Task: estimate the r2SCAN on r2SCAN+rVV10 geometries result for an F atom (bonded to C, and to Mg of the surface; F-C 1.44 Å, F-surface Mg 2.22 Å; one of 2 alike) of intact adsorbed hexafluorobutadiene on pristine MgO(100) (adsorbed at an areal density of 0.71/nm²) (remark: at best metastable, as a reacted form is lower).
Answer: ground-state partial charge on F from Bader analysis -0.67 e, final-state partial charge on F from Bader analysis, including the charge of the core hole 0.04 e, Bader electron gain ΔN of the adsorbate in response to core ionization (overestimates the transferred charge) 0.20 and difference between the highest and lowest initial-state F 1s shifts of like atoms 0.60 eV

Task: estimate the r2SCAN on r2SCAN+rVV10 geometries result for an F atom (bonded to C; F-C 1.32 Å; one of 2 alike) of intact adsorbed hexafluoroacetylacetone (enol) on bare monoclinic HfO2(001) (coverage 0.95 per nm²) (remark: the surface is metastable, as it has a lower form; at best metastable, as a reacted form is lower; a bond of the surface opens).
Answer: ground-state partial charge on F from Bader analysis -0.66 e, final-state partial charge on F from Bader analysis, including the charge of the core hole 0.08 e and Bader electron gain ΔN of the adsorbate in response to core ionization (overestimates the transferred charge) 0.19